Ru_2 cluster on Si(100)-(2×1) with H on both dimer atoms, one apiece, lowest form found, including any reaction with the surface
functional: rev-vdW-DF2
remark: the same calculation in r2SCAN+rVV10 missed its lab check; an atom lies within the surface; it reacts with the surface, and a lower structure may well be missing
per-atom dissociation energy of the supported cluster into isolated adatoms: 0.60 eV
formation energy per atom relative to the bulk metal: 1.81 eV
mean adsorption energy per atom relative to free atoms (positive = exothermic): 5.35 eV

Pt_2 adsorbed on NH-for-N substituted TiN(111) (the next N layer fully replaced by NH), lowest form found, unreacted with the surface
functional: r2SCAN+rVV10
remark: this method missed its lab check; rests on an intact structure that is metastable against reacting with the surface; an idealized termination
per-atom dissociation energy of the supported cluster into isolated adatoms: 0.81 eV
ΔE for detaching one adatom to infinite separation on the surface: 1.62 eV
formation energy per atom relative to the bulk metal: 3.10 eV
mean adsorption energy per atom relative to free atoms (positive = exothermic): 3.01 eV